Relaxed structures from a DFT study of the etch step *SH + *SH → *S + H2S(g) (H2S forming from SH and a neighbouring SH; once the site has reacted with 2 HF) on bare zinc-blende ZnS(110)

They can include metastable forms and reference structures, such as a clean host or a free molecule. Learned potentials proposed many of the starting structures, and made any amorphous part.

A slab (FHS30Zn30), relaxed in r2SCAN+rVV10 with the first 24 atoms held:
62
Lattice="11.3905 0 0 0 10.7391 0 0 0 22.5" pbc="T T F"
S 1.898 3.935 6
S 5.695 3.935 6.001
S 9.492 3.935 6
S 1.898 9.304 6
S 5.695 9.304 6.001
S 9.492 9.304 6
Zn 0 5.002 6.551
Zn 3.797 5.002 6.551
Zn 7.594 5.002 6.551
Zn 0 10.372 6.551
Zn 3.797 10.372 6.551
Zn 7.594 10.372 6.551
S 0 1.351 8.039
S 3.797 1.351 8.039
S 7.594 1.351 8.039
Zn 1.899 2.705 7.959
Zn 5.695 2.704 7.959
Zn 9.492 2.705 7.959
S 0 6.721 8.039
S 3.797 6.72 8.039
S 7.594 6.72 8.039
Zn 1.899 8.074 7.959
Zn 5.695 8.073 7.959
Zn 9.492 8.074 7.959
Zn 0.014 0.002 9.929
Zn 7.569 0.001 9.937
S 1.898 4.003 9.934
S 5.698 4.01 9.946
S 9.501 4.005 9.926
Zn 0.007 5.374 9.931
Zn 3.794 5.371 9.943
Zn 7.606 5.351 9.923
S 1.901 9.359 9.94
S 5.684 9.357 9.948
S 9.493 9.406 9.896
Zn 3.796 10.73 9.932
S 7.612 6.769 11.744
S 11.357 1.343 11.822
S 3.789 1.362 11.805
S 7.588 1.352 11.834
S 11.384 6.727 11.823
Zn 9.503 8.126 11.843
Zn 1.866 2.68 11.897
Zn 5.715 2.718 11.9
Zn 9.465 2.727 11.895
S 3.805 6.675 11.88
Zn 1.914 8.06 11.922
Zn 5.692 8.072 11.96
Zn 3.651 4.945 13.337
Zn 11.351 4.995 13.288
Zn 3.794 10.397 13.306
Zn 7.579 10.367 13.325
Zn 11.385 10.362 13.309
Zn 8.044 5.546 13.574
S 9.483 9.287 13.842
S 1.779 3.87 13.877
S 9.482 3.909 13.878
S 1.901 9.313 13.859
S 5.677 9.325 13.886
S 5.344 3.612 14.015
H 6.114 4.718 14.449
F 6.824 5.964 14.893

A slab (FHS30Zn30), relaxed in r2SCAN+rVV10 with the first 24 atoms held:
62
Lattice="11.3905 0 0 0 10.7391 0 0 0 22.5" pbc="T T F"
S 1.898 3.935 6
S 5.695 3.935 6.001
S 9.492 3.935 6
S 1.898 9.304 6
S 5.695 9.304 6.001
S 9.492 9.304 6
Zn 0 5.002 6.551
Zn 3.797 5.002 6.551
Zn 7.594 5.002 6.551
Zn 0 10.372 6.551
Zn 3.797 10.372 6.551
Zn 7.594 10.372 6.551
S 0 1.351 8.039
S 3.797 1.351 8.039
S 7.594 1.351 8.039
Zn 1.899 2.705 7.959
Zn 5.695 2.704 7.959
Zn 9.492 2.705 7.959
S 0 6.721 8.039
S 3.797 6.72 8.039
S 7.594 6.72 8.039
Zn 1.899 8.074 7.959
Zn 5.695 8.073 7.959
Zn 9.492 8.074 7.959
Zn 0.008 0.012 9.939
S 1.896 4.004 9.927
S 5.692 4.025 9.908
S 9.494 4.006 9.937
Zn 0.005 5.375 9.941
Zn 7.605 5.372 9.926
S 1.891 9.371 9.929
S 5.693 9.365 9.942
S 9.503 9.378 9.926
Zn 3.791 10.724 9.931
Zn 7.593 10.721 9.926
Zn 3.773 5.383 9.956
S 3.785 1.331 11.842
S 7.609 1.35 11.821
S 0.027 1.374 11.825
Zn 5.684 2.622 11.754
S 0 6.702 11.848
S 3.783 6.688 11.841
S 7.59 6.756 11.8
Zn 9.513 2.698 11.897
Zn 1.934 2.762 11.922
Zn 1.917 8.065 11.901
Zn 5.635 8.07 11.943
Zn 9.516 8.088 11.898
Zn 7.75 5.085 13.28
Zn 3.795 10.331 13.336
Zn 0.018 10.383 13.3
Zn 7.591 10.351 13.297
Zn 0.013 4.989 13.355
S 5.673 4.128 13.593
S 9.504 9.319 13.848
S 1.891 3.916 13.899
S 9.501 3.898 13.897
Zn 3.499 5.5 13.852
S 1.887 9.287 13.863
S 5.708 9.307 13.887
H 5.882 3.305 14.637
F 4.039 6.541 15.21

A slab (F2H2S30Zn30), relaxed in r2SCAN+rVV10 with the first 24 atoms held:
64
Lattice="11.3905 0 0 0 10.7391 0 0 0 22.5" pbc="T T F"
S 1.898 3.935 6
S 5.695 3.935 6.001
S 9.492 3.935 6
S 1.898 9.304 6
S 5.695 9.304 6.001
S 9.492 9.304 6
Zn 0 5.002 6.551
Zn 3.797 5.002 6.551
Zn 7.594 5.002 6.551
Zn 0 10.372 6.551
Zn 3.797 10.372 6.551
Zn 7.594 10.372 6.551
S 0 1.351 8.039
S 3.797 1.351 8.039
S 7.594 1.351 8.039
Zn 1.899 2.705 7.959
Zn 5.695 2.704 7.959
Zn 9.492 2.705 7.959
S 0 6.721 8.039
S 3.797 6.72 8.039
S 7.594 6.72 8.039
Zn 1.899 8.074 7.959
Zn 5.695 8.073 7.959
Zn 9.492 8.074 7.959
S 1.892 4.044 9.899
S 5.702 4.044 9.898
S 9.492 4.02 9.95
S 1.88 9.355 9.929
S 5.713 9.354 9.929
S 9.492 9.363 9.938
Zn 3.797 10.68 9.907
Zn 7.596 10.73 9.94
Zn 11.387 10.731 9.94
Zn 3.797 5.4 9.966
Zn 7.603 5.403 9.952
Zn 11.382 5.403 9.951
Zn 1.96 2.597 11.706
Zn 5.633 2.597 11.705
S 3.796 1.274 11.753
S 0.004 1.351 11.839
S 7.589 1.351 11.839
Zn 9.491 2.678 11.881
S 0.03 6.74 11.866
S 3.797 6.74 11.851
S 7.565 6.737 11.868
Zn 9.492 8.089 11.928
Zn 1.969 8.184 11.983
Zn 5.627 8.18 11.982
Zn 7.722 5.044 13.341
Zn 11.257 5.048 13.337
Zn 0.037 10.362 13.363
Zn 7.559 10.361 13.363
S 1.95 4.068 13.588
S 5.639 4.065 13.588
Zn 3.802 0.04 13.821
Zn 3.796 5.606 13.832
S 9.492 3.849 13.936
S 9.494 9.331 13.862
S 1.946 9.379 13.912
S 5.654 9.374 13.911
H 2.037 3.192 14.614
H 5.54 3.179 14.607
F 3.816 1.641 14.787
F 3.795 6.248 15.491

A slab (F2H2S30Zn30), relaxed in r2SCAN+rVV10 with the first 24 atoms held:
64
Lattice="11.3905 0 0 0 10.7391 0 0 0 22.5" pbc="T T F"
S 1.898 3.935 6
S 5.695 3.935 6.001
S 9.492 3.935 6
S 1.898 9.304 6
S 5.695 9.304 6.001
S 9.492 9.304 6
Zn 0 5.002 6.551
Zn 3.797 5.002 6.551
Zn 7.594 5.002 6.551
Zn 0 10.372 6.551
Zn 3.797 10.372 6.551
Zn 7.594 10.372 6.551
S 0 1.351 8.039
S 3.797 1.351 8.039
S 7.594 1.351 8.039
Zn 1.899 2.705 7.959
Zn 5.695 2.704 7.959
Zn 9.492 2.705 7.959
S 0 6.721 8.039
S 3.797 6.72 8.039
S 7.594 6.72 8.039
Zn 1.899 8.074 7.959
Zn 5.695 8.073 7.959
Zn 9.492 8.074 7.959
S 1.894 4.014 9.942
S 5.69 4.024 9.908
S 9.495 4.054 9.905
Zn 0.019 5.396 9.938
S 1.884 9.36 9.934
S 5.689 9.365 9.925
Zn 3.78 10.708 9.907
Zn 7.61 10.681 9.899
Zn 0.006 0.018 9.961
Zn 3.784 5.388 9.956
Zn 7.575 5.393 9.963
S 9.515 9.346 9.951
S 7.646 1.327 11.733
Zn 5.719 2.609 11.748
S 3.772 1.335 11.77
Zn 9.484 2.696 11.778
S 11.385 6.753 11.834
S 0.026 1.409 11.862
Zn 1.958 2.768 11.944
S 3.814 6.675 11.861
S 7.564 6.721 11.883
Zn 1.947 8.062 11.913
Zn 5.661 8.124 11.942
Zn 9.459 8.116 11.979
Zn 0.194 5.083 13.328
Zn 0.007 10.383 13.316
Zn 3.802 10.402 13.31
Zn 7.592 10.569 13.479
Zn 6.85 5.406 13.573
S 9.451 4.213 13.661
Zn 3.956 5.16 13.677
S 5.694 3.516 13.835
S 1.999 3.973 13.946
S 1.907 9.321 13.853
S 5.709 9.391 13.858
S 9.484 9.373 13.896
F 5.362 6.291 14.534
H 9.652 3.3 14.631
H 6.866 2.149 14.67
F 7.498 1.462 14.957

A slab (F2H2S30Zn30), relaxed in r2SCAN+rVV10 with the first 24 atoms held:
64
Lattice="11.3905 0 0 0 10.7391 0 0 0 22.5" pbc="T T F"
S 1.898 3.935 6
S 5.695 3.935 6.001
S 9.492 3.935 6
S 1.898 9.304 6
S 5.695 9.304 6.001
S 9.492 9.304 6
Zn 0 5.002 6.551
Zn 3.797 5.002 6.551
Zn 7.594 5.002 6.551
Zn 0 10.372 6.551
Zn 3.797 10.372 6.551
Zn 7.594 10.372 6.551
S 0 1.351 8.039
S 3.797 1.351 8.039
S 7.594 1.351 8.039
Zn 1.899 2.705 7.959
Zn 5.695 2.704 7.959
Zn 9.492 2.705 7.959
S 0 6.721 8.039
S 3.797 6.72 8.039
S 7.594 6.72 8.039
Zn 1.899 8.074 7.959
Zn 5.695 8.073 7.959
Zn 9.492 8.074 7.959
S 1.897 4.022 9.9
S 5.683 4.043 9.917
S 9.485 4.004 9.938
Zn 7.597 5.384 9.94
Zn 11.369 5.368 9.932
S 1.903 9.405 9.898
S 9.483 9.376 9.92
Zn 3.844 10.7 9.905
Zn 7.587 10.738 9.941
Zn 11.374 10.731 9.921
Zn 3.777 5.417 10.014
S 5.714 9.328 9.966
Zn 1.947 2.575 11.699
S 0.012 1.334 11.826
S 3.876 1.33 11.787
S 7.654 1.381 11.827
Zn 5.747 2.716 11.82
S -0.001 6.742 11.768
S 7.579 6.726 11.84
Zn 1.897 8.111 11.841
Zn 9.559 2.764 11.938
Zn 9.496 8.073 11.884
S 3.727 6.678 11.968
Zn 5.621 8.028 11.996
Zn 7.741 5.048 13.342
Zn 0.019 10.332 13.302
Zn 3.851 10.363 13.291
Zn 7.621 10.368 13.281
S 2.016 3.968 13.565
Zn 0.004 5.318 13.585
S 5.752 4.02 13.765
S 1.947 9.33 13.83
S 9.508 9.291 13.849
S 9.604 3.976 13.919
S 5.737 9.334 13.897
Zn 2.957 6.156 14.215
H 6.281 3.054 14.542
H 1.745 3.206 14.639
F 1.089 6.435 14.749
F 4.269 6.461 15.384

A slab (F2S29Zn30), relaxed in r2SCAN+rVV10 with the first 24 atoms held:
61
Lattice="11.3905 0 0 0 10.7391 0 0 0 22.5" pbc="T T F"
S 1.898 3.935 6
S 5.695 3.935 6.001
S 9.492 3.935 6
S 1.898 9.304 6
S 5.695 9.304 6.001
S 9.492 9.304 6
Zn 0 5.002 6.551
Zn 3.797 5.002 6.551
Zn 7.594 5.002 6.551
Zn 0 10.372 6.551
Zn 3.797 10.372 6.551
Zn 7.594 10.372 6.551
S 0 1.351 8.039
S 3.797 1.351 8.039
S 7.594 1.351 8.039
Zn 1.899 2.705 7.959
Zn 5.695 2.704 7.959
Zn 9.492 2.705 7.959
S 0 6.721 8.039
S 3.797 6.72 8.039
S 7.594 6.72 8.039
Zn 1.899 8.074 7.959
Zn 5.695 8.073 7.959
Zn 9.492 8.074 7.959
S 1.901 4.043 9.851
S 5.698 4.008 9.933
S 9.492 4.009 9.932
Zn 3.822 5.385 9.948
Zn 7.593 5.375 9.945
Zn 11.371 5.382 9.945
S 1.898 9.39 9.923
Zn 3.828 10.711 9.918
Zn 11.361 10.713 9.919
Zn 7.592 0.036 9.97
S 5.718 9.356 9.954
S 9.469 9.359 9.952
Zn 1.901 2.518 11.561
S 3.833 1.337 11.818
S 11.36 1.338 11.819
S 0.033 6.702 11.839
S 3.762 6.702 11.842
S 7.594 1.432 11.868
Zn 5.665 2.789 11.949
Zn 9.524 2.786 11.945
S 7.593 6.68 11.871
Zn 5.684 8.027 11.933
Zn 9.502 8.03 11.928
Zn 1.897 8.088 11.891
F 1.9 3.862 13.002
Zn 0.001 10.354 13.307
Zn 3.795 10.354 13.308
Zn 7.593 10.398 13.296
Zn 7.592 4.984 13.427
Zn 0.279 5.147 13.544
Zn 3.506 5.142 13.54
S 5.534 4.037 13.891
S 9.65 4.036 13.889
S 1.898 9.31 13.862
S 5.705 9.313 13.858
S 9.482 9.313 13.854
F 1.892 5.748 14.503

A slab (F2S29Zn30), relaxed in r2SCAN+rVV10 with the first 24 atoms held:
61
Lattice="11.3905 0 0 0 10.7391 0 0 0 22.5" pbc="T T F"
S 1.898 3.935 6
S 5.695 3.935 6.001
S 9.492 3.935 6
S 1.898 9.304 6
S 5.695 9.304 6.001
S 9.492 9.304 6
Zn 0 5.002 6.551
Zn 3.797 5.002 6.551
Zn 7.594 5.002 6.551
Zn 0 10.372 6.551
Zn 3.797 10.372 6.551
Zn 7.594 10.372 6.551
S 0 1.351 8.039
S 3.797 1.351 8.039
S 7.594 1.351 8.039
Zn 1.899 2.705 7.959
Zn 5.695 2.704 7.959
Zn 9.492 2.705 7.959
S 0 6.721 8.039
S 3.797 6.72 8.039
S 7.594 6.72 8.039
Zn 1.899 8.074 7.959
Zn 5.695 8.073 7.959
Zn 9.492 8.074 7.959
S 1.899 4.043 9.852
S 5.697 4.008 9.933
S 9.491 4.008 9.933
Zn 3.821 5.384 9.947
Zn 7.594 5.375 9.947
Zn 11.368 5.383 9.946
S 1.898 9.391 9.922
Zn 3.828 10.711 9.919
Zn 11.359 10.713 9.919
Zn 7.593 0.035 9.97
S 5.718 9.356 9.953
S 9.469 9.357 9.953
Zn 1.9 2.517 11.56
S 3.83 1.337 11.819
S 11.358 1.338 11.82
S 0.034 6.701 11.84
S 3.762 6.7 11.841
S 7.594 1.432 11.867
Zn 5.664 2.788 11.949
Zn 9.523 2.787 11.948
S 7.593 6.681 11.872
Zn 5.684 8.028 11.931
Zn 9.503 8.028 11.929
Zn 1.899 8.088 11.888
F 1.901 3.863 13
Zn 0.001 10.353 13.309
Zn 3.796 10.352 13.308
Zn 7.594 10.399 13.295
Zn 7.593 4.985 13.429
Zn 0.283 5.145 13.542
Zn 3.507 5.142 13.541
S 5.534 4.037 13.891
S 9.652 4.036 13.891
S 1.898 9.308 13.861
S 5.706 9.313 13.856
S 9.482 9.313 13.855
F 1.895 5.747 14.504
